Computed values

Crystal  Symmetry  System  Functional  Result
(110)-oriented In<sub>5</sub>S<sub>7</sub> surface  C2/m  d<sub>slab</sub> = 10.8 Å  r2SCAN+SOC  D(E) averaged from about 0.2 eV below to about 0.2 eV above E<sub>F</sub> 0.246 states/eV per atom
(100)-oriented TaNb<sub>8</sub> surface  I4/mmm  d<sub>slab</sub> = 19.6 Å  DFT-HSE06  D(E) averaged from about 0.2 eV below to about 0.2 eV above E<sub>F</sub> 0.967 states/eV per atom
Hf2TiTe6  C2/m  sheet, 1 layer  DFT-r2SCAN  D(E) averaged from about 0.2 eV below to about 0.2 eV above E<sub>F</sub> 0.290 states/eV per atom
(100)-oriented SnHgS<sub>2</sub> surface  P-1  d<sub>slab</sub> = 11.2 Å  DFT-r2SCAN  D(E) averaged from about 0.2 eV below to about 0.2 eV above E<sub>F</sub> 0.313 states/eV per atom
(110)-oriented TiNi<sub>4</sub> surface  I4/m  d<sub>slab</sub> = 4.0 Å  HSE12s  D(E) averaged from about 0.2 eV below to about 0.2 eV above E<sub>F</sub> 0.483 states/eV per atom
SrSc4Ni5  P4/mmm  (110) surface, 6.8 Å film  DFT-HSE06  D(E) averaged from about 0.2 eV below to about 0.2 eV above E<sub>F</sub> 0.449 states/eV per atom
(110)-oriented Fe<sub>2</sub>CuAl<sub>3</sub> surface  P4/mmm  d<sub>slab</sub> = 6.1 Å  DFT-HSE06  D(E) averaged from about 0.2 eV below to about 0.2 eV above E<sub>F</sub> 0.211 states/eV per atom; degree of spin polarisation around E<sub>F</sub> 4.92 %; largest local spin magnetic moment μ<sub>spin</sub> 2.804 μ_B
(100)-oriented ScAlGe surface  C2/m  d<sub>slab</sub> = 4.1 Å  DFT (LDA)  D(E) averaged from about 0.2 eV below to about 0.2 eV above E<sub>F</sub> 0.527 states/eV per atom